Relaxed structures from a DFT study of interstitial H near the interface of Hf0.5Zr0.5O2/SiO2 on Si(001)

They can include metastable forms and reference structures, such as a clean host or a free molecule. Learned potentials proposed many of the starting structures, and made any amorphous part.

A periodic cell (H5Hf17O130Si122Zr16, charge -1), relaxed in r2SCAN:
290
Lattice="10.8885 0 0 0 10.8885 0 1.0861 -0.355 38.0228" pbc="T T T"
O 2.861 2.753 0.178
O 8.324 8.128 0.214
Si 4.043 3.877 0.296
Si 9.466 9.286 0.269
Si 1.604 1.749 0.445
Si 2.023 7.078 0.394
Si 4.124 9.418 0.434
Si 7.202 6.988 0.501
Si 7.519 1.81 0.591
Si 9.193 3.593 0.619
Si 0.254 8.172 1.549
Si 2.846 0.076 1.633
Si 8.503 0.038 1.732
Si 5.686 2.807 1.666
Si 3.046 5.488 1.733
Si 8.319 5.405 1.801
Si 5.649 8.219 1.757
Si 0.113 2.788 1.873
Si 4.288 1.404 2.991
Si 9.797 6.817 3.002
Si 1.544 9.553 3.007
Si 1.576 4.184 3.082
Si 4.359 6.828 3.141
Si 7.051 9.595 3.06
Si 9.8 1.316 3.21
Si 6.941 4.128 3.168
Si 5.646 0.052 4.394
Si 8.363 2.73 4.447
Si 2.944 2.765 4.386
Si 0.228 5.517 4.447
Si 2.926 8.213 4.392
Si 8.421 8.189 4.378
Si 0.277 -0.029 4.502
Si 5.663 5.492 4.543
Si 1.623 1.396 5.797
Si 6.997 1.389 5.79
Si 4.268 4.107 5.81
Si 9.748 4.116 5.78
Si 1.584 6.872 5.788
Si 7.075 6.86 5.813
Si 9.754 9.522 5.802
Si 4.299 9.566 5.769
Si 8.382 0.025 7.114
Si 0.229 2.754 7.133
Si 5.652 2.754 7.143
Si 2.928 5.501 7.136
Si 5.677 8.215 7.14
Si 2.967 0.041 7.164
Si 8.41 5.473 7.168
Si 0.224 8.186 7.168
Si 4.331 1.401 8.526
Si 9.731 1.39 8.481
Si 1.579 4.143 8.486
Si 7.014 4.107 8.502
Si 4.311 6.835 8.499
Si 9.763 6.834 8.537
Si 1.587 9.554 8.508
Si 7.047 9.573 8.497
Si 11.071 0.008 9.831
Si 2.971 2.813 9.825
Si 5.716 0.046 9.862
Si 8.361 2.736 9.857
Si 5.667 5.471 9.865
Si 11.118 5.469 9.877
Si 2.969 8.206 9.863
Si 8.384 8.206 9.869
Si 1.579 1.417 11.065
Si 9.702 4.121 11.191
Si 1.601 6.84 11.219
Si 7.014 6.846 11.219
Si 4.385 9.558 11.197
Si 7.037 1.381 11.287
Si 4.333 4.122 11.269
Si 9.714 9.566 11.263
Si 3.006 0.132 12.374
Si 11.072 2.69 12.423
Si 2.98 5.524 12.6
Si 8.372 5.506 12.573
Si 5.706 8.197 12.635
Si 11.119 8.201 12.565
Si 8.335 -0.014 12.698
Si 5.688 2.749 12.66
Si 1.538 4.062 13.715
Si 1.7 9.644 13.681
Si 4.285 1.341 13.948
Si 9.789 1.365 13.912
Si 7.042 4.151 14.002
Si 4.284 6.909 14.039
Si 9.753 6.863 13.953
Si 7.011 9.506 14.169
Si 0.566 0.2 15.095
Si 2.614 2.536 15.086
Si 10.962 5.224 15.079
Si 8.745 3.018 15.184
Si 3.28 8.759 15.153
Si 5.084 10.406 15.239
Si 5.884 5.758 15.32
Si 8.248 7.881 15.493
O 1.567 1.389 15.62
O 9.863 4.128 15.672
O 7.07 6.788 15.762
H 0.858 5.84 16.171
O 3.028 3.388 16.406
O 11.139 10.173 16.422
O 8.167 2.284 16.517
H 5.345 -0.068 16.648
O 2.428 8.549 16.568
O 5.207 5.33 16.734
O 8.872 8.128 17.002
Si 1.251 9.321 17.397
Si 2.599 3.44 17.97
O 10.01 5.959 18.028
Si 7.929 2.737 18.053
O 6.508 3.516 18.085
O 1.094 4.07 18.116
Si 5.36 4.653 18.187
Si 9.774 7.548 18.236
O 11.221 8.268 18.197
O 1.987 10.296 18.433
O 2.648 1.939 18.529
O 9.284 3.511 18.524
O 3.853 4.234 18.649
Si 10.527 4.564 18.701
O 7.68 1.426 18.93
O 5.949 5.652 19.319
Si 2.033 0.718 19.366
O 9.071 7.833 19.694
O 11.399 1.181 19.764
O 6.681 10.163 20.068
Si 7.562 0.625 20.317
O 10.755 4.829 20.267
O 9.114 0.279 20.723
O 2.897 0.389 20.674
Si 6.421 5.296 20.838
Si 10.484 1.043 21.075
O 7.879 4.653 21.061
Si 9.26 8.067 21.3
Hf 6.045 8.888 21.414
O 5.371 4.257 21.503
O 6.406 6.767 21.543
O 6.951 1.453 21.551
O 3.083 3.02 21.738
O 10.411 9.064 21.683
O 3.251 5.725 21.788
O 10.145 2.448 21.868
Zr 9.736 4.517 21.891
O 4.199 8.263 21.967
O 9.397 6.668 22.142
O 7.923 8.638 22.116
Si 3.919 4.294 22.182
O 1.664 7.803 22.172
O 11.385 0.395 22.285
Si 3.085 7.185 22.441
Hf 2.843 1.138 22.508
O 5.68 10.177 22.857
Zr 0.778 9.277 23.201
O 11.254 4.83 23.286
Zr 7.582 6.741 23.406
Hf 6.617 1.134 23.477
O 2.661 10.139 23.508
O 4.49 1.432 23.683
O 1.563 2.128 23.664
O 8.48 2.235 23.923
O 3.824 4.343 23.879
O 8.789 5.013 23.931
O 6.371 5.189 23.864
Hf 10.466 1.677 23.984
O 3.378 7.145 24.106
Zr 4.397 9.216 24.242
H 8.061 9.745 24.239
O 5.903 7.755 24.279
Hf 1.804 3.98 24.468
O 7.705 10.584 24.554
O 11.473 7.833 24.656
O 10.714 -0.15 24.754
Zr 10.328 6.101 24.842
O 8.698 7.541 24.902
Zr 7.429 3.682 24.978
Hf 5.032 6.019 25.124
O 10.982 3.019 25.428
Zr 4.607 2.456 25.497
O 6.602 1.658 25.634
O 1.255 5.509 25.664
O 5.111 10.409 25.754
O 2.657 3.022 26.035
O 5.516 4.152 26.069
O 3.318 8.886 26.078
Hf 2.013 7.339 26.206
O 6.67 6.312 26.443
Zr 6.987 -0.197 26.602
O 3.684 6.104 26.613
O 9.734 6.012 26.74
O 8.788 9.639 26.692
Hf 10.629 10.434 26.807
O 1.694 0.628 26.976
O 7.87 3.681 27.019
Hf 8.297 7.595 26.972
O 0.843 8.812 27.026
O 9.999 1.428 27.189
Hf 0.99 2.58 27.323
Zr 3.462 10.533 27.314
O 4.504 1.441 27.367
O 6.611 8.785 27.57
Zr 6.482 4.918 27.992
O 1.787 6.79 28.222
O 7.197 1.018 28.252
O 10.359 3.837 28.325
Hf 8.806 2.472 28.399
O 9.73 7.771 28.441
O 2.214 3.716 28.496
Zr 3.311 5.456 28.624
O 4.847 3.808 28.694
O 7.948 6.048 28.764
O 5.115 6.487 28.93
O 2.467 9.601 28.917
Hf 9.893 5.754 28.97
O 4.843 10.258 29.022
O 10.517 10.293 28.976
Zr 5.499 1.948 29.14
Zr 11.539 8.424 29.106
Hf 5.707 8.362 29.325
O 0.962 1.77 29.46
O 7.229 3.375 29.491
O 3.734 1.376 30.068
O 9.221 1.853 30.34
O 11.063 6.815 30.338
Hf 2.36 2.9 30.364
O 7.292 8.378 30.404
O 2.905 5.063 30.528
Hf 3.282 10.242 30.572
Zr 10.788 0.468 30.652
O 9.506 4.632 30.891
O 4.444 8.636 31
O 0.973 9.336 31.022
O 5.801 2.444 31.349
Zr 7.855 3.188 31.476
O 1.929 0.85 31.738
O 1.022 3.668 31.75
Si 7.662 8.45 31.966
Si 10.554 4.48 32.104
O 3.472 3.318 32.222
O 7.048 4.915 32.164
Hf 11.139 7.825 32.246
O 9.138 7.902 32.214
O 2.405 7.199 32.345
O 9.834 0.065 32.405
O 7.394 9.968 32.452
Si 4.819 2.542 32.639
Zr 2.509 5.161 32.59
O 7.784 1.7 32.781
O 11.199 5.786 32.803
O 6.489 7.585 32.791
O 3.128 9.811 32.831
Hf 4.06 7.966 33.032
Si 8.372 0.231 33.06
Si 2.734 0.461 33.124
O 4.251 1.087 33.101
O 4.722 5.95 33.064
O 9.767 3.56 33.217
Si 6.372 5.946 33.169
O 5.436 3.301 33.956
O 11.18 8.707 34.031
O 1.903 0.786 34.442
O 2.444 5.223 34.562
O 7.192 5.864 34.586
O 8.238 0.055 34.688
Si 9.976 3.435 34.863
O 3.426 7.651 34.911
O 11.505 2.896 35.219
O 8.79 2.501 35.41
O 9.617 4.909 35.419
O 9.263 7.467 35.353
O 3.477 2.555 35.466
Si 5.105 2.804 35.483
Si 10.755 8.148 35.468
Si 1.951 1.96 35.562
Si 8.475 6.069 35.57
Si 2.46 6.496 35.553
Si 7.799 1.241 35.69
O 6.189 1.578 35.666
O 11.84 7.015 35.868
O 5.44 3.829 36.716
O 10.798 9.251 36.697
O 1.869 1.27 37.033
O 2.901 5.929 37.017
O 7.842 6.028 37.071
O 8.145 0.774 37.193
H 5.859 9.633 37.247
H 10.777 3.667 37.322
O 4.123 7.931 37.988

A periodic cell (H5Hf17O130Si122Zr16, charge +1), relaxed in HSE06:
290
Lattice="10.8885 0 0 0 10.8885 0 1.0861 -0.355 38.0228" pbc="T T T"
O 2.86 2.713 0.117
O 8.327 8.093 0.197
Si 4.031 3.844 0.277
Si 9.462 9.253 0.291
Si 1.609 1.713 0.422
Si 2.013 7.049 0.395
Si 4.112 9.379 0.425
Si 7.208 6.958 0.508
Si 7.513 1.791 0.606
Si 9.183 3.564 0.625
Si 2.843 0.046 1.622
Si 0.251 8.144 1.558
Si 8.491 0.008 1.733
Si 5.673 2.784 1.661
Si 3.04 5.453 1.72
Si 5.643 8.188 1.745
Si 0.117 2.755 1.849
Si 8.321 5.379 1.807
Si 4.28 1.378 2.982
Si 9.796 6.79 3.005
Si 1.543 9.531 3.004
Si 1.571 4.153 3.069
Si 4.357 6.795 3.128
Si 7.041 9.564 3.055
Si 9.801 1.289 3.194
Si 6.933 4.104 3.162
Si 5.643 0.029 4.383
Si 2.941 2.741 4.377
Si 8.364 2.706 4.431
Si 0.231 5.488 4.439
Si 2.93 8.188 4.38
Si 8.418 8.165 4.373
Si 5.661 5.468 4.538
Si 0.275 10.838 4.496
Si 1.623 1.376 5.788
Si 6.999 1.367 5.774
Si 4.266 4.084 5.8
Si 9.747 4.092 5.767
Si 1.586 6.849 5.775
Si 7.074 6.838 5.806
Si 4.3 9.544 5.757
Si 9.752 9.501 5.793
Si 8.383 0.007 7.104
Si 0.23 2.735 7.124
Si 5.655 2.734 7.13
Si 2.931 5.483 7.127
Si 5.68 8.199 7.13
Si 2.972 0.022 7.152
Si 8.414 5.453 7.157
Si 0.229 8.166 7.155
Si 4.336 1.382 8.515
Si 9.735 1.371 8.469
Si 1.581 4.126 8.475
Si 7.017 4.089 8.487
Si 4.314 6.822 8.487
Si 9.769 6.814 8.525
Si 1.592 9.537 8.492
Si 7.05 9.558 8.488
Si 11.081 -0.007 9.817
Si 8.365 2.719 9.842
Si 2.977 2.798 9.814
Si 5.672 5.458 9.847
Si 5.722 0.032 9.858
Si 11.127 5.455 9.871
Si 2.977 8.199 9.853
Si 8.395 8.193 9.854
Si 1.586 1.401 11.054
Si 4.338 4.114 11.25
Si 9.706 4.103 11.174
Si 1.612 6.835 11.206
Si 7.019 6.835 11.195
Si 4.388 9.55 11.198
Si 9.728 9.551 11.248
Si 7.048 1.368 11.279
Si 3.01 0.128 12.381
Si 11.076 2.672 12.409
Si 8.376 5.497 12.547
Si 5.696 2.747 12.639
Si 2.997 5.526 12.585
Si 5.724 8.185 12.623
Si 11.133 8.193 12.556
Si 8.356 -0.029 12.683
Si 1.54 4.068 13.678
Si 1.711 9.63 13.691
Si 9.808 1.341 13.911
Si 4.3 1.352 13.94
Si 9.761 6.844 13.925
Si 7.047 4.151 13.976
Si 4.309 6.9 14.034
Si 7.039 9.49 14.149
Si 0.603 0.202 15.111
Si 2.621 2.566 15.056
Si 8.74 3.004 15.145
Si 10.954 5.201 15.056
Si 3.331 8.768 15.133
Si 5.122 10.411 15.204
Si 5.91 5.756 15.321
Si 8.277 7.859 15.476
O 1.59 1.412 15.587
O 9.852 4.109 15.641
O 7.091 6.784 15.779
H 0.819 5.801 16.18
O 2.956 3.457 16.381
O 8.129 2.283 16.476
O 11.249 10.227 16.491
H 5.378 -0.083 16.62
O 2.538 8.598 16.59
O 5.243 5.318 16.745
O 8.953 8.09 16.976
Si 1.355 9.336 17.424
Si 2.562 3.457 17.945
Si 7.911 2.722 18.008
O 6.471 3.457 18.104
O 1.078 4.074 18.227
Si 5.345 4.61 18.178
O 10.056 5.965 18.168
Si 9.86 7.563 18.219
O 11.318 8.249 18.172
O 2.629 1.933 18.447
O 9.239 3.523 18.478
O 3.833 4.213 18.64
O 2.079 10.243 18.551
Si 10.49 4.527 18.789
O 7.719 1.407 18.899
Si 2.071 0.747 19.352
O 5.918 5.569 19.364
O 11.421 1.143 19.743
O 9.18 7.959 19.671
O 6.707 10.133 19.979
Si 7.602 0.583 20.255
O 10.591 4.632 20.389
O 9.146 0.2 20.664
O 2.95 0.622 20.701
Si 6.334 5.213 20.889
Si 10.509 0.963 21.04
O 7.755 4.541 21.195
Hf 6.034 8.798 21.22
Si 9.268 8.046 21.278
O 6.981 1.402 21.512
O 5.225 4.183 21.529
O 6.31 6.705 21.562
O 10.167 2.32 21.885
O 3.274 5.857 21.869
Zr 9.577 4.374 22.027
O 9.313 6.605 22.034
O 4.197 8.354 22.038
O 7.854 8.576 22.001
O 10.31 9.005 21.963
O 11.456 0.319 22.233
O 2.763 3.262 22.212
Si 3.859 4.42 22.307
O 1.628 7.848 22.315
Si 3.074 7.3 22.526
Hf 2.759 1.145 22.581
O 5.743 10.148 22.656
O 11.212 4.883 23.29
Zr 0.784 9.374 23.305
Hf 6.628 0.951 23.39
Zr 7.623 6.834 23.372
O 2.744 10.18 23.544
O 4.44 1.503 23.726
O 8.54 0.292 23.783
O 1.43 1.972 23.809
O 8.716 2.874 23.789
O 6.427 5.194 23.815
Hf 10.306 1.634 23.968
O 3.88 4.53 23.988
O 8.834 5.296 24.027
Zr 4.572 9.293 24.146
H 8.694 10.273 24.063
O 3.42 7.306 24.192
Hf 1.762 3.918 24.294
O 5.94 7.748 24.281
Zr 10.505 6.224 24.803
O 8.821 7.71 24.836
O 10.82 -0.19 24.855
O 11.566 8.004 24.871
O 6.542 2.22 24.96
Zr 7.578 3.985 25.047
Hf 5.049 6.024 25.067
O 6.01 10.466 25.132
O 10.975 3.141 25.411
O 1.461 5.638 25.543
Zr 4.558 2.484 25.573
O 2.681 3.063 25.965
O 5.506 4.205 26.086
O 3.701 9.166 26.13
Hf 2.225 7.481 26.178
O 6.883 6.175 26.28
O 9.777 5.994 26.637
O 3.872 6.311 26.672
O 8.557 9.839 26.672
Hf 8.352 7.625 26.814
Hf 10.542 10.428 26.854
O 1.615 0.79 27.032
O 7.909 3.694 27.024
Zr 6.612 10.467 27.013
O 4.657 1.082 27.072
O 9.984 1.448 27.13
O 1.328 9.168 27.147
Hf 0.925 2.697 27.221
Zr 3.094 10.502 27.504
O 6.588 8.544 27.58
Zr 6.528 4.957 27.953
O 9.948 7.911 28.093
O 7.16 1.144 28.192
O 1.898 6.904 28.185
O 10.348 3.884 28.287
Hf 8.85 2.475 28.422
O 2.211 3.758 28.423
O 4.857 3.747 28.511
Zr 3.303 5.465 28.58
O 8.008 6.181 28.644
Hf 9.929 5.82 28.817
O 5.189 6.337 29.005
O 5.043 10.158 28.951
O 10.53 10.337 28.953
Zr 5.581 2.077 29.161
Zr 11.58 8.496 29.159
O 2.495 9.739 29.318
Hf 5.782 8.194 29.425
O 0.877 1.847 29.488
O 7.254 3.468 29.468
O 3.772 1.423 29.844
O 10.995 6.852 30.216
O 9.161 1.827 30.32
Hf 2.33 2.911 30.295
O 7.389 8.305 30.442
O 2.914 5.054 30.46
Zr 10.808 0.457 30.688
Hf 3.682 10.385 30.689
O 9.526 4.597 30.839
O 4.604 8.623 31.041
O 11.476 9.314 31.066
O 5.803 2.457 31.262
Zr 7.9 3.214 31.491
O 1.984 0.789 31.64
O 1.05 3.643 31.728
Si 7.677 8.415 32.027
O 3.481 3.3 32.139
Si 10.567 4.441 32.053
O 7.045 4.906 32.162
O 2.418 7.177 32.298
O 9.101 7.791 32.329
Hf 11.076 7.793 32.305
O 9.842 0.206 32.433
O 7.451 9.962 32.415
Si 4.821 2.53 32.571
Zr 2.514 5.144 32.569
O 7.713 1.705 32.733
O 11.23 5.745 32.722
O 4.261 1.008 32.849
O 6.475 7.577 32.824
O 3.146 9.78 32.764
Si 8.362 0.268 33.057
Si 2.716 0.424 33.069
O 4.73 5.923 33.055
Hf 4.053 7.911 33.07
O 9.763 3.535 33.162
Si 6.381 5.928 33.19
O 5.413 3.228 33.907
O 11.159 8.7 34.045
O 1.917 0.769 34.378
O 2.441 5.223 34.511
O 7.193 5.836 34.591
O 8.207 0.058 34.664
Si 9.973 3.406 34.832
O 3.407 7.624 34.905
O 11.502 2.854 35.162
O 8.776 2.482 35.347
O 9.259 7.44 35.348
O 3.472 2.508 35.38
O 9.621 4.886 35.356
Si 1.946 1.927 35.536
Si 5.094 2.769 35.466
Si 10.741 8.13 35.491
O 6.179 1.553 35.632
Si 8.483 6.04 35.579
Si 2.441 6.464 35.555
Si 7.79 1.233 35.692
O 11.823 6.978 35.822
O 5.418 3.8 36.679
O 10.807 9.218 36.71
O 1.882 1.232 36.988
O 2.879 5.903 37.004
O 7.867 5.978 37.071
O 8.149 0.787 37.181
H 5.839 9.591 37.23
H 10.722 3.617 37.301
O 4.11 7.896 37.969

A periodic cell (H5Hf17O130Si122Zr16, net moment 1 μB), relaxed in HSE06:
290
Lattice="10.8885 0 0 0 10.8885 0 1.0861 -0.355 38.0228" pbc="T T T"
O 2.853 2.725 0.181
O 8.323 8.11 0.233
Si 4.032 3.848 0.3
Si 9.462 9.266 0.284
Si 1.597 1.725 0.449
Si 2.014 7.061 0.4
Si 4.113 9.397 0.444
Si 7.203 6.971 0.514
Si 7.512 1.794 0.595
Si 9.181 3.572 0.634
Si 2.838 0.057 1.641
Si 0.249 8.154 1.561
Si 8.492 0.019 1.735
Si 5.677 2.786 1.67
Si 3.038 5.466 1.732
Si 8.315 5.388 1.814
Si 5.641 8.199 1.761
Si 0.107 2.767 1.875
Si 4.28 1.386 2.995
Si 9.793 6.8 3.01
Si 1.537 9.537 3.014
Si 1.569 4.166 3.082
Si 4.351 6.806 3.14
Si 7.042 9.576 3.062
Si 9.791 1.297 3.209
Si 6.932 4.109 3.17
Si 5.64 0.035 4.394
Si 8.358 2.714 4.446
Si 2.938 2.75 4.387
Si 0.225 5.499 4.449
Si 2.923 8.196 4.392
Si 8.415 8.174 4.379
Si 5.656 5.475 4.545
Si 0.269 10.845 4.505
Si 1.617 1.382 5.795
Si 6.992 1.374 5.787
Si 4.262 4.092 5.81
Si 9.743 4.101 5.778
Si 7.07 6.845 5.812
Si 1.58 6.857 5.787
Si 9.747 9.508 5.802
Si 4.295 9.551 5.767
Si 8.378 0.013 7.113
Si 0.225 2.741 7.133
Si 5.649 2.742 7.141
Si 2.925 5.489 7.136
Si 5.674 8.203 7.138
Si 2.964 0.029 7.161
Si 8.407 5.461 7.166
Si 0.221 8.174 7.166
Si 4.328 1.39 8.522
Si 9.729 1.379 8.478
Si 1.576 4.132 8.483
Si 7.012 4.096 8.498
Si 4.308 6.825 8.496
Si 9.76 6.823 8.534
Si 1.585 9.543 8.502
Si 7.044 9.562 8.495
Si 11.071 -0.002 9.826
Si 2.97 2.804 9.824
Si 5.715 0.038 9.86
Si 8.361 2.727 9.854
Si 5.666 5.463 9.859
Si 11.119 5.461 9.875
Si 2.968 8.199 9.861
Si 8.384 8.197 9.866
Si 1.577 1.407 11.06
Si 9.703 4.114 11.186
Si 1.601 6.835 11.215
Si 7.011 6.839 11.212
Si 4.382 9.552 11.195
Si 7.037 1.374 11.283
Si 4.332 4.118 11.262
Si 9.716 9.558 11.258
Si 3.003 0.125 12.373
Si 11.075 2.683 12.418
Si 2.985 5.526 12.595
Si 8.372 5.502 12.565
Si 5.709 8.193 12.63
Si 11.121 8.195 12.562
Si 8.34 -0.021 12.69
Si 5.69 2.747 12.651
Si 1.543 4.061 13.702
Si 1.7 9.636 13.684
Si 4.288 1.34 13.935
Si 9.793 1.357 13.906
Si 9.751 6.859 13.945
Si 7.044 4.149 13.991
Si 4.288 6.913 14.037
Si 7.02 9.498 14.158
Si 0.574 0.202 15.093
Si 2.62 2.538 15.073
Si 10.958 5.215 15.06
Si 8.745 3.011 15.17
Si 3.295 8.772 15.152
Si 5.098 10.408 15.218
Si 5.895 5.764 15.308
Si 8.255 7.88 15.496
O 1.572 1.395 15.596
O 9.859 4.122 15.651
O 7.078 6.789 15.761
H 0.843 5.824 16.163
O 3.022 3.378 16.404
O 11.17 10.202 16.442
O 8.174 2.283 16.511
H 5.359 -0.07 16.628
O 2.47 8.604 16.589
O 5.219 5.327 16.72
O 8.883 8.127 17.009
Si 1.278 9.351 17.413
Si 7.934 2.745 18.038
Si 2.602 3.444 17.964
O 6.51 3.512 18.076
O 1.102 4.082 18.127
O 10.03 5.979 18.052
Si 5.367 4.65 18.168
Si 9.799 7.569 18.239
O 11.246 8.28 18.188
O 2.646 1.952 18.548
O 9.28 3.533 18.511
O 1.981 10.306 18.495
O 3.862 4.237 18.634
Si 10.531 4.572 18.693
O 7.692 1.451 18.944
O 5.966 5.641 19.304
Si 2.041 0.743 19.401
O 9.128 7.869 19.716
O 11.415 1.215 19.814
O 6.695 10.178 20.072
Si 7.574 0.641 20.319
O 10.734 4.81 20.27
O 9.123 0.309 20.738
O 2.908 0.44 20.718
Si 6.391 5.304 20.835
Si 10.485 1.074 21.107
O 7.849 4.69 21.135
Si 9.255 8.084 21.325
Hf 6.022 8.898 21.388
O 5.313 4.288 21.485
O 6.347 6.777 21.534
O 6.954 1.445 21.567
O 3.017 3.079 21.749
O 3.205 5.806 21.677
O 10.348 9.097 21.815
O 10.135 2.469 21.915
Zr 9.735 4.537 21.888
O 4.16 8.318 21.975
Si 3.846 4.376 22.126
O 7.88 8.611 22.102
O 9.394 6.677 22.159
O 1.62 7.868 22.22
O 11.374 0.42 22.324
Si 3.041 7.226 22.41
Hf 2.884 1.202 22.541
O 5.64 10.208 22.83
O 11.25 4.859 23.289
Zr 0.762 9.34 23.262
Zr 7.554 6.711 23.37
Hf 6.605 1.115 23.48
O 2.668 10.2 23.581
O 4.523 1.608 23.733
O 1.572 2.144 23.692
O 3.746 4.497 23.804
O 6.379 5.147 23.849
O 8.791 5.009 23.939
Hf 10.473 1.683 24.01
O 8.48 2.189 23.974
O 3.348 7.152 24.068
O 5.879 7.717 24.232
Zr 4.394 9.188 24.198
H 8.021 9.719 24.304
Hf 1.799 4.005 24.468
O 7.583 10.528 24.588
O 10.667 -0.155 24.771
Zr 10.321 6.142 24.807
O 11.447 7.908 24.761
O 8.649 7.541 24.874
Zr 7.447 3.688 24.971
Hf 4.981 5.966 25.062
O 10.985 3.043 25.436
O 6.562 1.69 25.591
Zr 4.556 2.294 25.724
O 1.218 5.534 25.66
O 4.949 10.551 25.662
O 2.679 3.028 26.032
O 5.482 4.053 25.965
O 3.505 8.72 26.068
Hf 2.053 7.322 26.206
O 6.633 6.271 26.41
Zr 6.874 -0.209 26.605
O 3.663 6.002 26.573
O 9.671 5.993 26.665
O 8.701 9.651 26.703
Hf 10.565 10.405 26.841
O 1.617 0.695 26.853
Hf 8.258 7.576 26.93
O 7.853 3.688 26.997
O 1.211 9.065 27.066
O 9.997 1.407 27.188
Zr 3.161 10.412 27.167
Hf 0.956 2.629 27.334
O 4.415 1.237 27.488
O 6.497 8.843 27.571
Zr 6.486 4.914 27.965
O 7.19 1.062 28.156
O 1.898 6.874 28.221
O 9.921 7.808 28.216
O 10.332 3.863 28.287
Hf 8.795 2.46 28.398
O 2.194 3.782 28.47
O 4.875 3.774 28.602
Zr 3.376 5.47 28.634
O 7.972 6.131 28.676
Hf 9.907 5.793 28.894
O 5.163 6.489 28.917
O 10.597 10.294 28.944
O 2.753 9.687 29.022
Zr 11.638 8.458 29.123
Zr 5.531 1.888 29.222
O 0.953 1.801 29.426
Hf 5.771 8.393 29.425
O 7.243 3.38 29.488
O 5.315 10.49 29.608
O 3.727 1.508 30.081
O 9.228 1.833 30.305
Hf 2.337 2.955 30.335
O 11.04 6.851 30.266
O 7.373 8.265 30.438
O 2.915 5.071 30.513
Zr 10.834 0.46 30.656
Hf 3.601 10.373 30.667
O 9.508 4.629 30.861
O 4.47 8.535 31.021
O 11.72 9.321 31.008
O 5.805 2.482 31.342
Zr 7.871 3.198 31.476
O 1.913 0.817 31.718
O 1.016 3.671 31.743
Si 7.69 8.404 32.013
Si 10.545 4.477 32.082
O 3.455 3.342 32.215
O 7.059 4.9 32.187
O 9.145 7.839 32.286
Hf 11.13 7.824 32.264
O 9.846 0.092 32.376
O 2.394 7.188 32.352
O 7.433 9.938 32.434
Si 4.797 2.559 32.616
Zr 2.488 5.161 32.595
O 7.783 1.685 32.724
O 11.204 5.78 32.76
O 6.5 7.568 32.826
O 3.169 9.808 32.811
Si 8.383 0.229 33.035
O 4.226 1.071 32.98
Hf 4.059 7.932 33.046
Si 2.705 0.443 33.109
O 4.734 5.938 33.078
O 9.765 3.563 33.199
Si 6.381 5.927 33.196
O 5.413 3.264 33.951
O 11.171 8.702 34.041
O 1.902 0.761 34.436
O 2.433 5.227 34.548
O 7.197 5.841 34.607
O 8.243 0.061 34.658
Si 9.978 3.422 34.852
O 3.422 7.639 34.916
O 11.503 2.868 35.204
O 3.474 2.51 35.448
O 8.785 2.491 35.375
O 9.624 4.892 35.409
O 9.267 7.448 35.364
Si 5.099 2.77 35.484
Si 10.752 8.138 35.48
O 6.193 1.555 35.645
Si 1.945 1.933 35.565
Si 8.484 6.05 35.585
Si 2.456 6.489 35.558
Si 7.804 1.232 35.678
O 11.839 7.007 35.86
O 5.428 3.789 36.716
O 10.795 9.23 36.712
O 1.868 1.248 37.03
O 2.891 5.921 37.017
O 7.859 6.003 37.084
O 8.154 0.781 37.179
H 10.747 3.638 37.327
H 5.845 9.612 37.255
O 4.11 7.915 38.001
